First-principles data

Rb2LiLuF6 [Fm-3m] | DFT (r2SCAN) | E_hull: 13 meV per atom | cohesive energy: 4.86 eV per atom | density: 5.11 g/cc
Cs2Cr4O13 [P21/c, No. 14] | hybrid DFT (HSE06) | theoretical VBM–CBM gap: 3.24 eV
Ca3LaSn12 [P4/mmm, No. 123] | DFT (r2SCAN) | incompressibility: 52 GPa
Sc4MgGa5 [P4/mmm] | DFT (r2SCAN) (remark: metallic, and in good metals electrons carry most of the heat) | Pugh ratio (K/G): 2.72 | speed of longitudinal sound waves: 4.79 km s⁻¹ | transverse speed of sound: 2.38 km s⁻¹ | Debye velocity: 2.67 km s⁻¹ | θD: 300 K | theoretical minimum κL: 0.76 W/(m·K)
BaYZn2 [P4/mmm] | DFT (r2SCAN) | real part of the dielectric constant at a wavelength of 633 nm: -2.0 | ε2 at 633 nm: 16
RbCoMnCl6 [P1, No. 1] | r2SCAN+U+rVV10 | average atomic basin volume of rubidium from Bader analysis: 28.5 Å^3 | average atomic basin volume of cobalt from Bader analysis: 10.5 Å^3 | average atomic basin volume of manganese from Bader analysis: 9.6 Å^3 | average atomic basin volume of chlorine from Bader analysis: 30.1 Å^3
Tl3In3SnBr8 [R-3m, No. 166] | r2SCAN+rVV10 | average atomic basin volume of thallium from Bader analysis: 33.0 Å^3 | average atomic basin volume of indium from Bader analysis: 31.8 Å^3 | average atomic basin volume of tin from Bader analysis: 23.9 Å^3 | average atomic basin volume of bromine from Bader analysis: 39.2 Å^3
BiP5 [P21/m, No. 11] | DFT (r2SCAN) (remark: metallic, and in good metals electrons carry most of the heat) | Pugh ratio (K/G): 1.49 | speed of longitudinal sound waves: 4.42 km s⁻¹ | transverse speed of sound: 2.63 km s⁻¹ | Debye velocity: 2.91 km s⁻¹ | θD: 308 K | theoretical minimum κL: 0.68 W/(m·K)
BaSrSnSe4 [Ama2] | r2SCAN+rVV10 shifted to the HSE06 gap | long-wavelength index of refraction: 2.37 | electronic part of the relative permittivity (εel): 5.61 | real part of the complex refractive index at 589 nm: 2.55 | long-wavelength birefringence: 0.080 | birefringence at a wavelength of 589 nm: 0.099 | Abbe no.: 8.6
Pd3ScO6 [Cmmm, No. 65] | DFT (r2SCAN) | largest on-site spin moment (sphere-integrated): 0.22 Bohr magnetons | average spin splitting in the highest 1 eV of occupied states: 0.056 eV | average spin splitting in the lowest 1 eV of unoccupied states: 0.076 eV | highest degree of spin polarisation of an electric current: 63 %
ScMgCo4B4 [P4/mmm, No. 123] | DFT (r2SCAN) | interband ε2 at 0.5 eV: 31 | interband ε2 at 0.75 eV: 37 | interband ε2 at 1 eV: 42 | interband ε2 at 1.25 eV: 33 | interband ε2 at 1.5 eV: 24 | interband ε2 at 2 eV: 21
C3H5N3S [P21/c, No. 14] | r2SCAN+rVV10 | elastic modulus c44: 4.2 GPa | elastic modulus c55: 11.3 GPa | elastic modulus c66: 7.6 GPa | elastic modulus c15: -4.0 GPa | elastic modulus c25: 4.8 GPa | elastic modulus c35: -4.8 GPa